Simulation summary

TlSbP$_{2}$Se$_{6}$ (P2$_{1}$, No. 4), vacant Se site (VSe), site 2a at 0.09 0.7 0.23
functional: r2SCAN+rVV10 with HSE06 band edges
remark: further charges may be stable
zero-phonon line for electron capture in charge state +1: 1.83 eV
relaxation energy for electron capture in charge state +1: 0.48 eV
mean phonon energy ħω for electron capture at q = +1: 31 meV
lower limit of the Huang-Rhys parameter for electron capture at q = +1: 15.5
classical nonradiative multiphonon (NMP) barrier for electron capture in charge state +1: 0.96 eV
emission peak energy for radiative electron capture in charge state +1: 1.35 eV

cubic BAs (F-43m), vacancy of As next to interstitial H
functional: HSE06
remark: v_As–H_i can rearrange into a lower defect; shallow levels aren't counted
highest stable charge state: 1 e

Ba$_{4}$B$_{2}$ON$_{4}$ (Cmce, No. 64), vacant N site (VN)
functional: DD-RSH-CAM
remark: further charges may be stable
(+/0) donor level above the valence band: 3.78 eV
(+/0) donor level below the conduction band: 1.12 eV
(0/-) acceptor level above the valence band: 4.08 eV
(0/-) acceptor level below the conduction band: 0.82 eV
(-/2-) double acceptor level above the valence band: 4.36 eV
(-/2-) double acceptor level below the conduction band: 0.54 eV

OsSbSe (P2$_{1}$/c, No. 14), O-for-Se substitution (OSe)
functional: r2SCAN with HSE06 band edges
remark: further charges may be stable
ZPL for capture of a valence-band hole (initial charge state -2): 1.18 eV
reorganisation energy λ for hole capture by a centre of charge -2: 0.33 eV
average phonon energy ⟨ħω⟩ for hole trapping at a defect of charge -2: 17 meV
lower bound on the electron–phonon coupling strength (Huang–Rhys S) for hole capture at defect charge -2: 19.2
ΔE$_{b}$ (classical, nonradiative hole capture, q = -2): 0.56 eV
emission peak energy for radiative hole capture in charge state -2: 0.86 eV

Fe(TeO3)F (P21/c), (001) surface, ending in F over FeO
functional: r2SCAN+U
shift of the outer F atoms toward the vacuum, relative to the slab midplane: 0.44 angstrom

TaCo$_{2}$B (P2$_{1}$/c, No. 14), (001) surface, terminated by Ta over B
functional: r2SCAN
γ$_{surf}$: 3.72 J/m²

CsMoH$_{2}$Br$_{8}$ (P$\bar{1}$, No. 2)
functional: r2SCAN+U+rVV10
net magnetic moment μ: 0.08 μ_B/atom

Na$_{2}$ZnS$_{2}$ (Ibam, No. 72), (010) surface, terminated by Na over S
functional: r2SCAN
γ$_{surf}$: 0.33 J/m²

La$_{3}$AgSiS$_{7}$ (P6$_{3}$, No. 173), Ce-for-La substitution (CeLa)
functional: r2SCAN with HSE06 band edges
(+/0) donor level above the valence band: 0.80 eV
(+/0) donor level below the conduction band: 2.00 eV

LaPd$_{4}$Sb (Cmmm, No. 65), (110) surface, terminated by a half-occupied layer of Pd over PdSb and, on the other side, terminated by a half-occupied layer of Pd over LaPd
functional: r2SCAN
avg. surface energy γ$_{s}$: 1.24 J/m²
mean direction-averaged surface stress (tensile positive): 1.7 N/m

NiAs-type IrSn, (10$\bar{1}$1) surface, terminated by Sn over Ir and, on the other side, terminated by Ir over Sn
functional: r2SCAN
avg. surface energy γ$_{s}$: 1.66 J/m²
mean direction-averaged surface stress (tensile positive): 0.7 N/m

Mn2O(BO3) (P21/c)
functional: r2SCAN+U
ΔE$_{hull}$: 0.0 meV/atom
crystal density: 4.25 g/cm^3

LaNi2Rh3 (P6/mmm), (10-11) surface, ending in half a plane of Rh over Ni
functional: r2SCAN
half the trace of the surface stress tensor (tensile positive): 1.8 N/m

ZnAl2GeN4 (I-42m), Mg on Al's site, in equilibrium with the phases into which the crystal would decompose
functional: r2SCAN with HSE06 band edges
remark: further charges may be stable
formation energy at the VBM for charge state 0: 2.53 eV
formation energy at the VBM for charge state -1: 3.33 eV

La2SiO5 (P21/c), Si vacancy
functional: r2SCAN with HSE06 band edges
remark: further charges may be stable
(2-/3-) triple acceptor level above the valence band: 2.66 eV
(2-/3-) triple acceptor level below the conduction band: 3.57 eV
(3-/4-) transition level above the valence band: 2.67 eV
(3-/4-) transition level below the conduction band: 3.56 eV

AgInTeS (I2$_{1}$2$_{1}$2$_{1}$, No. 24), (101) surface, terminated by Ag over S, from the bulk band edges
functional: HSE06
VBM depth below vacuum: 5.86 eV